Calculated properties

Within r²SCAN+rVV10, rhombohedral ordered Cs0.5K0.375Na0.125Br [R-3m, rhombohedral] is found to have an E_f of -2.0 eV/atom.

orthorhombic In5La [Immm, orthorhombic] was studied in DFT (r2SCAN), where its first-neighbor distance r(In–In) equals 2.98 Å and its NN La–In separation equals 3.34 Å.

Ti4GeSiN2 [P-6m2] was studied in DFT (r2SCAN), where its elastic constant C11 equals 286 GPa, its elastic constant C12 equals 113 GPa, its elastic constant C13 equals 135 GPa, its elastic constant C33 equals 346 GPa and its elastic constant C44 equals 147 GPa.

monoclinic SnCo2As [P2_1/c, monoclinic] was studied in DFT (r2SCAN), where its E_f equals -0.1 eV/atom.

rhombohedral SnRhBa2 [R3m, rhombohedral] was studied in r²SCAN+rVV10, where its ρ × λ (worst axis) equals 113 ×10⁻¹⁶ Ω m².

Within r²SCAN+U+rVV10, HgVCl3 [P-1] is found to have a vanadium site moment of 1.97 μB.

Within DFT (r2SCAN), rhombohedral IrRh2Y4 [R-3m, rhombohedral] is found to have a D(EF) with spin-orbit interaction of 0.48 per eV per atom and an E_coh with spin-orbit coupling of 5.52 eV/atom.

hexagonal Nb4ScS8 [P6_3/mmc, hexagonal] was studied in DFT (r2SCAN), where its mean atoms-in-molecules (AIM) charge on Sc equals 1.83 e, its mean atoms-in-molecules (AIM) charge on Nb equals 1.58 e and its mean atoms-in-molecules (AIM) charge on S equals -1.02 e.